Simulation summary

Task: estimate the r2SCAN meta-GGA result for triclinic AuPt$_{7}$Ni$_{24}$Ge$_{30}$SiB (P1).
Answer: ρ 9.62 g cm⁻³, decomposition energy ΔE$_{d}$ (compound minus competing phases) 39 meV per atom, cohesive energy E$_{c}$ 4.68 eV atom⁻¹ and total DOS at the Fermi energy 0.30 per eV per atom

Q: What does r2SCAN meta-GGA give for W4ReAlSi4 (P4/nmm)?
A: The ρ is 12.56 g cm⁻³, the decomposition energy ΔE$_{d}$ (compound minus competing phases) is 40 meV per atom, the cohesive energy E$_{c}$ is 6.43 eV atom⁻¹ and the total DOS at the Fermi energy is 0.26 per eV per atom.

Task: estimate the r2SCAN meta-GGA result for monoclinic BeZnGe$_{2}$N$_{4}$ (Pc).
Answer: ρ 5.59 g cm⁻³, decomposition energy ΔE$_{d}$ (compound minus competing phases) 23 meV per atom and cohesive energy E$_{c}$ 4.55 eV atom⁻¹

Task: estimate the r2SCAN meta-GGA result for monoclinic ZrPbO$_{4}$ (P2/c).
Answer: ρ 7.62 g cm⁻³, decomposition energy ΔE$_{d}$ (compound minus competing phases) 35 meV per atom and cohesive energy E$_{c}$ 5.60 eV atom⁻¹

Q: What does r2SCAN+rVV10 give for tetragonal mercuric chloride (P4$_{2}$/mnm)?
A: The ρ is 5.47 g cm⁻³, the decomposition energy ΔE$_{d}$ (compound minus competing phases) is 12 meV per atom and the cohesive energy E$_{c}$ is 1.95 eV atom⁻¹.
Experiment gives HgCl2 (Pnma) a density of 5.44 g/cm³ (293 to 298 K) and a cohesive energy of 529 kJ/mol (enthalpy of atomisation at 298.15 K).

Q: What does r2SCAN+rVV10 give for chalcopyrite LiInTe2 (I-42d)?
A: The ρ is 4.79 g cm⁻³, the decomposition energy ΔE$_{d}$ (compound minus competing phases) is -31 meV per atom and the cohesive energy E$_{c}$ is 3.07 eV atom⁻¹.
Measurements on it find a density of 4.87 g/cm³ (tetragonal).

Task: estimate the r2SCAN meta-GGA result for tetragonal Ir$_{8}$Co$_{3}$Ge$_{4}$ (P4/mmm).
Answer: ρ 16.00 g cm⁻³, decomposition energy ΔE$_{d}$ (compound minus competing phases) 87 meV per atom, cohesive energy E$_{c}$ 5.87 eV atom⁻¹ and total DOS at the Fermi energy 0.17 per eV per atom

Task: estimate the r2SCAN meta-GGA result for Y6Ni2Sn (Immm).
Answer: ρ 5.50 g cm⁻³, decomposition energy ΔE$_{d}$ (compound minus competing phases) 35 meV per atom, cohesive energy E$_{c}$ 4.55 eV atom⁻¹ and total DOS at the Fermi energy 0.76 per eV per atom

Q: What does r2SCAN meta-GGA give for cubic indium germanate (Fd$\bar{3}$m)?
A: The ρ is 7.00 g cm⁻³, the decomposition energy ΔE$_{d}$ (compound minus competing phases) is -8 meV per atom and the cohesive energy E$_{c}$ is 4.79 eV atom⁻¹.

Q: What does r2SCAN meta-GGA give for monoclinic Pr$_{5}$CaC$_{2}$Br$_{9}$ (Cm)?
A: The ρ is 4.41 g cm⁻³ and the decomposition energy ΔE$_{d}$ (compound minus competing phases) is 142 meV per atom.

Task: estimate the r2SCAN+U result for Y6CoV5O24 (F222).
Answer: ρ 4.27 g cm⁻³

Q: What does r2SCAN meta-GGA give for MgZnAl4O8 (R3m)?
A: The ρ is 4.12 g cm⁻³, the decomposition energy ΔE$_{d}$ (compound minus competing phases) is 46 meV per atom and the cohesive energy E$_{c}$ is 5.91 eV atom⁻¹.

Q: What does r2SCAN+rVV10 give for AgTaF8 (Pbcn)?
A: The ρ is 5.67 g cm⁻³, the decomposition energy ΔE$_{d}$ (compound minus competing phases) is 28 meV per atom and the cohesive energy E$_{c}$ is 4.40 eV atom⁻¹.

Q: What does r2SCANh give for triclinic Ag$_{23}$PbZnO$_{32}$P$_{7}$ (P1)?
A: The ρ is 6.55 g cm⁻³.

Q: What does r2SCAN meta-GGA give for Pr$_{2}$Pb$_{2}$O$_{7}$ pyrochlore?
A: The ρ is 8.18 g cm⁻³ and the decomposition energy ΔE$_{d}$ (compound minus competing phases) is -108 meV per atom.

Task: estimate the r2SCAN meta-GGA result for cubic CmN (Fm$\bar{3}$m).
Answer: ρ 13.58 g cm⁻³, decomposition energy ΔE$_{d}$ (compound minus competing phases) -272 meV per atom, cohesive energy E$_{c}$ 5.86 eV atom⁻¹ and total DOS at the Fermi energy 0.10 per eV per atom

Q: What does r2SCAN+U give for monoclinic CoLiP$_{2}$O$_{7}$ (P2$_{1}$/c)?
A: The ρ is 3.21 g cm⁻³ and the decomposition energy ΔE$_{d}$ (compound minus competing phases) is 52 meV per atom.

Q: What does r2SCAN meta-GGA give for AuVO4 (P4/n)?
A: The ρ is 5.48 g cm⁻³, the decomposition energy ΔE$_{d}$ (compound minus competing phases) is 29 meV per atom and the cohesive energy E$_{c}$ is 4.72 eV atom⁻¹.

Task: estimate the revTPSS result for HfRu8Si7 (Pm-3m).
Answer: ρ 9.57 g cm⁻³ and total DOS at the Fermi energy 0.17 per eV per atom

Q: What does r2SCAN meta-GGA give for monoclinic V$_{11}$SnS$_{16}$ (P2/m)?
A: The ρ is 4.05 g cm⁻³, the decomposition energy ΔE$_{d}$ (compound minus competing phases) is 20 meV per atom and the cohesive energy E$_{c}$ is 4.86 eV atom⁻¹.

Q: What does r2SCAN+rVV10 give for hcp cadmium?
A: The ρ is 8.81 g cm⁻³, the cohesive energy E$_{c}$ is 1.33 eV atom⁻¹ and the total DOS at the Fermi energy is 0.214 per eV per atom.
Experiment gives it a density of 8650 kg/m³ (hcp, 293 K) and a cohesive energy of 1.16 eV per atom (sublimation energy).

Q: What does r2SCAN meta-GGA give for monoclinic Hf$_{7}$LiSi$_{7}$Te$_{7}$ (P2/c)?
A: The ρ is 7.56 g cm⁻³, the cohesive energy E$_{c}$ is 5.11 eV atom⁻¹ and the total DOS at the Fermi energy is 0.235 per eV per atom.

Task: estimate the r2SCAN+rVV10 result for tetragonal Os$_{2}$La$_{5}$Si$_{2}$Sb$_{2}$O$_{3}$Br (P4mm).
Answer: ρ 7.62 g cm⁻³, decomposition energy ΔE$_{d}$ (compound minus competing phases) 33 meV per atom, cohesive energy E$_{c}$ 6.32 eV atom⁻¹ and total DOS at the Fermi energy 0.26 per eV per atom

Task: estimate the r2SCAN meta-GGA result for triclinic Mo$_{5}$KSeS$_{9}$ (P$\bar{1}$).
Answer: ρ 3.92 g cm⁻³, decomposition energy ΔE$_{d}$ (compound minus competing phases) 68 meV per atom, cohesive energy E$_{c}$ 4.56 eV atom⁻¹ and total DOS at the Fermi energy 0.16 per eV per atom